At the PBEsol (partly with r2SCAN force constants) + T-matrix and Boltzmann transport level, Zn-site Ge (Ge_Zn) in ZnSe (net charge +2 per defect, number density 1 x 10^20/cm^3, scattering by free charge carriers excluded) (remark: the same calculation in r2SCAN missed its lab check on dopants that give free carriers; the defect's scattering is probably a little low; the change in the bonds probably reaches beyond the atoms calculated) shows a lattice thermal conductivity at 300 K with defect scattering from force-constant changes only of 15.3 W m⁻¹ K⁻¹.

According to r2SCAN+rVV10//rev-vdW-DF2, MoH2Cp2 adsorbed on Si-terminated tetragonal MoSi2(112) precovered with 6.1 Cl per nm² (lateral cell area: 1.65 nm²) (remark: the same calculation in rev-vdW-DF2 missed its lab check on clean surfaces; the surface itself rearranges; includes a transfer of charge that depends on the cell, and is probably overstated; the search may have missed a lower arrangement of the layer; may include a further rebuilding of the surface) has an energy of adsorption (negative = exothermic) of -1.03 eV.

According to r2SCAN+rVV10//rev-vdW-DF2, the reaction Ru(Cp)* → Ru* + (Cp)* on Al/Ru-terminated RuAl(110) (remark: the same calculation in rev-vdW-DF2 missed its lab check; a much lower path may exist; DFT didn't follow the whole path; the slab's lower magnetic state isn't used) has a transition-state energy relative to the adsorbed reactant of 1.59 eV.

According to r2SCAN molecular dynamics, the recoil ejection of F from the surface of (110)-oriented tungsten with 21.2 × 10¹⁴ fluorine atoms/cm² added to its bare surface (outward normal impulse on an outermost fluorine atom bound to 1 surface tungsten atom, recoil energy 6.779 eV, one trajectory in a 0.85 nm² simulation cell at 0 K) has a normal kinetic energy of the F atom at 6.86 fs of 4.81 eV, a normal kinetic energy of the F atom at 15.55 fs of 2.73 eV, a normal kinetic energy of the F atom at 27.18 fs of 1.53 eV, a normal kinetic energy of the F atom at 39.39 fs of 1.09 eV and a normal kinetic energy of the F atom at 56.79 fs of 0.79 eV.

According to r2SCAN+rVV10, the reaction Hf(Me2amd)2* + F* + H(Me2amd)(g) → Hf(Me2amd)3* + HF(g) (Me2amd = N,N'-dimethylacetamidinate) at a top Hf atom (originally bonded to 6 F; already out on the surface, 6.3 Å from its lattice site) on fluorinated monoclinic HfO2(-111), with 18.3 F per nm² (in a rebuilt form of the surface, 1.31 nm² cell) (remark: not checked against measurements; includes a rearrangement of the surface; the surface has many rebuilt forms, and lower ones may exist; the surface is metastable, as it has a lower form) has an energy of reaction for ligand uptake of 0.49 eV.

At the r2SCAN+rVV10//rev-vdW-DF2 level, the reaction Ru(PhEt)* → Ru(cyclo[C(CH2CH2)CHCHCHCHCH])* + H* on Ru(10-15) precovered with 13.3 O per nm² (1.35 nm² cell, PhEt: ethylbenzene) (remark: the same calculation in rev-vdW-DF2 missed its lab check on clean surfaces' barriers; the layer rearranges into a higher form than its reference, and a lower one may exist; the surface itself rearranges; the search may have missed a lower arrangement of the layer) shows a reverse Ea relative to isolated adsorbed products of 0.74 eV.

At the r2SCAN-D4/SMD//B3LYP-D4 with no outer waters level, the aqueous conversion of [Mn(C2H7NO)2(H2O)2]²⁺ (distorted octahedral, sextet, ligand bound by 2 alcohol OH and 2 amine N, protonated at coordinated alcohol O ×2) to [Mn(C2H7NO)2(H2O)3]²⁺ (octahedral, sextet, ligand bound by 1 alcohol OH and 2 amine N, protonated at alcohol O and coordinated alcohol O) (balanced by liquid water; ligand, in any protonation state: ethanolamine) (remark: not checked against measurements) shows a standard-state Gibbs free energy change (25 °C) of 12.9 kJ mol⁻¹.

According to DD-PBE0 on HSE06 geometries, Si-site Co (Co_Si) in Si₂N₂O (Cmc2₁, #36) (charge 0, spin 5/2, about C1 symmetry, nucleus: Co with 1 O at 1.78 Å and 3 N at 1.81 to 1.84 Å, part of the defect and with the most spin) has a site spin magnetisation (Voronoi-cell integration) of 3.236 electrons.

According to DFT-HSE06, interstitial C near the interface of HfO2/SiO2 on Si(001) (model 2) (0.1 Å into the amorphous SiO2 from interface 3, the second interface of SiO2 with HfO2, bonded to 2 O + 1 Si at charge +2, bonded to 1 Hf + 1 O + 1 Si at charge -1) (remark: one site in one model; this method missed its lab check) has an isotropic C1̄3 hyperfine coupling of the atom with the most spin at charge state -1 of 51.7 MHz.

At the DFT-r2SCAN level, an O atom (neighbours Zn at 1.94 Å (which has 4 O), In at 2.04 Å (4 O), In at 2.10 Å (5 O); 3.88 Å from the defect) at interstitial H (charge -1; as H on metal; nearest metals Zn at 1.7 Å, In at 1.8 Å, Zn at 2.7 Å, Zn at 2.8 Å and Zn at 3.0 Å) in amorphous In-Ga-Zn-O (In:Ga:Zn = 2:1:3) (remark: such values missed their lab check; a learned potential made the glass; usually not the lowest form at this charge; includes a lasting rearrangement of the glass; the sign means little, as η is near 1) shows a C_Q(¹⁷O) of -4.09 MHz and an asymmetry ηQ of the quadrupole coupling tensor of 0.96.

According to G0W0@ωB97X-D3(BJ)//ωB97X-D3(BJ), gaseous WClBr3 (name: tribromochlorotungsten) (remark: not checked against measurements) has a BE of occupied level 7 (levels counted from the highest, degeneracies grouped) of 12.6 eV, a BE of occupied level 8 (levels counted from the highest, degeneracies grouped) of 12.9 eV, a BE of occupied level 9 (levels counted from the highest, degeneracies grouped) of 13.3 eV, a BE of occupied level 10 (levels counted from the highest, degeneracies grouped) of 13.3 eV, a BE of occupied level 11 (levels counted from the highest, degeneracies grouped) of 14.2 eV and a BE of occupied level 12 (levels counted from the highest, degeneracies grouped) of 24.3 eV.

According to DFT-PBEsol, diffusion of the interstitial Cu along the Σ7 (321)[-111] symmetric tilt grain boundary in rock-salt TiN (remark: not checked against measurements) has an E_seg relative to the same defect in bulk TiN (negative = bound) of -6.00 eV.

According to r2SCAN+rVV10, the reaction Zr(tfac)3* + F* + Htfac(g) → Zr(tfac)4* + HF(g) (tfac = trifluoroacetylacetonate) at a top Zr atom (originally bonded to 6 F) on (100) surface of β-ZrF₄ (A = 1.54 nm² per surface cell) (remark: not checked against measurements; a state may be metastable; crowded by its periodic images) has an energy of reaction for ligand uptake of 0.89 eV.

According to DFT-HSE06, the Y-Si pair (Y_Hf–Si_Hf) in polar orthorhombic HfO₂ (Pca2₁, #29) (charge 0, spin 1/2, about C1 symmetry, nucleus: Y with 8 O at 2.21 to 2.81 Å, part of the defect, 4.44 Å from the atom with the most spin) (remark: a lower, rearranged state exists; the electron may be partly the host's own) has a site spin magnetisation (Voronoi-cell integration) of 0.000 electrons.

According to HSE06 ΔSCF on r2SCAN+rVV10 geometries, an F atom (in C2F3O2; bonded to C; one of 3 alike) of the adsorbed product of the step OH* + CF3COOH → O2CCF3* + H2O on hydroxylated β-Ga₂O₃(010) (5.8 terminal OH/nm², 5.8 bridging OH/nm²) (adsorbate coverage of 0.73 per nm²) (remark: not checked against measurements; the product may have lower forms) has a ΔBE(F 1s) vs. F bonded to C in CF₃COOH(g) of -1.20 eV.

At the ωB97M-V//ωB97X-D3(BJ) level, the encounter complex of the gas-phase O transfer CuI + N₂O → CuOI + N₂ (calculated as a singlet) (remark: not checked against measurements) shows a relative enthalpy at 298 K (vs. separated reactants) of -73.2 kJ mol⁻¹.